Simulation summary

Al4 Ca3 O9 (space group Cmm2, No. 35); a calculation of effective masses (r2SCAN on HSE06's structure, without spin-orbit coupling); magnitude of the exchange splitting of the conduction band edge: 0.00 eV; CB to CB+1 separation ΔE at the CBM k-point: 1.55 eV; minimum splitting between the top two valence bands near the VBM: 0.00 eV; smallest principal effective mass of holes: 6.78 m_e; abs(E_v↑ − E_v↓): 0.00 eV; separation ΔE between the top valence band and the next lower band at the hole band edge: 0.04 eV